DFT results

We ran r2SCAN+rVV10 on the reaction S-S + HBr → S-Br + H-S of one molecule with one S-S bond in GeS2 (amorphous) (at one 2.06 Å bond picked for a low product, with the attacked S bonded to 1 S and 1 Ge, and the leaving S to 1 S and 1 Ge at an angle of 114° to the bond, in the product) (remark: a learned potential made the glass) and found that its distance d between the S at the site of attack and the leaving S is 3.17 Å, its S–Br_mol distance at the attacked S is 2.20 Å, its separation of the migrating hydrogen from the molecule-derived bromine is 6.45 Å and its distance d(S–H) between the leaving and transferred atoms is 1.35 Å.